Simulation summary

When diffusion of the pair of substitutional As and a vacancy on Si sites along the Σ13 (510)[001] symmetric tilt grain boundary in diamond-cubic Si (defect charge state 0) is calculated with DFT-HSE06 (remark: not checked against measurements), the segregation energy relative to the same defect in bulk Si (negative = favorable) is -1.43 eV.